Calculated properties

formula; space group; system; functional; remark; result; observed
MnFeCo2; I-4m2; -; SevenNet-l3i5 (machine-learned potential); -; bulk modulus 180 GPa; -
Sn2Zr3Se8; C2/m; -; PET-OMAD-S (machine-learned potential); -; bulk modulus 43 GPa; -
fluorite calcium fluoride; -; -; r2SCAN+D4; -; "computed widest gap near the Fermi level 8.065 eV; computed gap between filled and empty levels 8.065 eV"; band gap 12.2 eV (fluorite, low temperature)
ScTa2Al4; I4/mmm; Ta-site Ti, 1 in 8; r2SCAN-L; doubtful: it includes the strain energy of another functional's geometry; substitution energy -0.23 eV; -
Co3PtPd; R3m; (11-20) surface plane, 5.3 Å film; DFT-r2SCAN; -; work function 4.60 eV; -
manganese(II) carbonate (MnCO3); P2/c; (010) surface plane, 14.3 Å film; DFT-HSE06; not the ground state; electron affinity 2.28 eV; -
ordered SnPtS0.5Se3.5; Cm; -; HSE03; -; computed band gap 0.88 eV; -
PdAu3In3Sn3; P3m1; neutral Au-on-In antisite (next to 4 Au, 3 In and 3 Sn), 30-atom cell; DFT-PBEsol; -; density of states within about 0.4 eV of the Fermi level 0.339 states/eV per atom; -
diiron silicide (Fe2Si); P-62m; (10-10) surface plane, 5.6 Å film; DFT-PBEsol; -; "density of states within about 0.2 eV of the Fermi level 0.976 states/eV per atom; spin polarisation near the Fermi level -54.48 %; largest spin moment on one atom 2.408 μB"; -
BaGaSnSb3; P2_1/m; (010) surface plane, 6.7 Å film; DFT-r2SCAN; -; work function 4.12 eV; -
W3MoSe2Te6; P3m1; neutral He interstitial, 36-atom cell, from the pure elements; r2SCAN+rVV10; -; defect formation energy 0.64 eV; -
HfRhNiZn; I-4m2; (100) surface plane, 6.0 Å film; AM05; -; work function 3.77 eV; -
ScAl2CNO; R-3m; Cl substituting for O, 1 in 8; DFT-PBEsol; doubtful; "net spin moment of the cell 0.178 μB; largest spin moment on one atom 0.026 μB"; -
AuCu4Mg2Zn2; Imm2; -; r2SCAN+SOC; doubtful: it includes the strain energy of another functional's geometry; energy of formation -0.12 eV per atom; -
ordered In0.4Al0.6P0.2As0.8; R3m; neutral Al vacancy defect (next to 3 As and 1 P), 40-atom cell; r2SCAN+D3(BJ); doubtful: the moment doesn't fit the electron count, so bands are partly filled on this k-mesh; "net spin moment of the cell 1.136 μB; largest spin moment on one atom 0.405 μB"; -
CaCoSb2; P4/nmm; -; HISS; -; computed band gap 0.00 eV; -
Co5Al3Ga3; Imm2; -; OFR2; -; density of states within about 0.4 eV of the Fermi level 0.474 states/eV per atom; -
AlGeTe3; Cmc2_1; -; vdW-DF2; -; density of states within about 0.2 eV of the Fermi level 0.505 states/eV per atom; -
CaPd2NiGa4; R-3m; -; PET-OMat-S (machine-learned potential); -; energy of formation -0.52 eV per atom; -
ZrMoN; P4/nmm; (100) surface plane, 8.0 Å film; SCAN+rVV10; -; density of states within about 0.2 eV of the Fermi level 0.658 states/eV per atom; -
TeI4; P-1; neutral I vacancy (site 4 of 4), 30-atom cell; HSE06+D3(BJ); doubtful; "computed widest gap near the Fermi level 1.016 eV; computed gap between filled and empty levels 1.016 eV"; -
Cu2GeSSe2; Cmc2_1; (100) surface plane, 11.5 Å film; vdW-DF2; doubtful: it includes the strain energy of another functional's geometry; surface energy 0.22 J/m²; -
Mg3Y3AgCuZn; P-6; neutral Y vacancy, 27-atom cell, from the pure elements; MACE-MPA-0 (machine-learned potential); -; defect formation energy 2.32 eV; -
B3N2As; P3m1; -; TM; -; density of states within about 0.4 eV of the Fermi level 0.085 states/eV per atom; -
Ti4WCo3; P4/mmm; -; r2SCAN+rVV10; -; computed band gap 0.00 eV; -
Fe2AlSi; Pm-3m; neutral Fe vacancy defect, 32-atom cell, from the pure elements; AM05; doubtful: it includes the strain energy of another functional's geometry; defect formation energy 1.90 eV; -
ordered Cd0.2Hg0.4Zn0.4Se; R3m; (11-20) surface plane, 6.3 Å film; HISS; -; computed smallest direct gap 2.352 eV; -
LaPb; I4_1/amd; (001) surface plane, 16.6 Å film; HSE12; -; computed band gap 0.00 eV; -
Ca4MgSe5; R-3m; neutral Ca vacancy (site 1 of 2), 30-atom cell, from the pure elements; MACE-MPA-0 (machine-learned potential); -; defect formation energy 5.37 eV; -
ordered Si0.5Ge0.5; Cm; (010) surface plane, 7.9 Å film, hydrogen-capped; DFT (LDA); -; computed smallest direct gap 1.058 eV; -
Pt4ZnCd2Al; Fmm2; -; DFT (LDA); -; density of states within about 0.4 eV of the Fermi level 0.249 states/eV per atom; -
Zr2AgIn; I4/mmm; In-site Ga, 1 in 8; DFT-PBEsol; -; density of states within about 0.4 eV of the Fermi level 0.920 states/eV per atom; -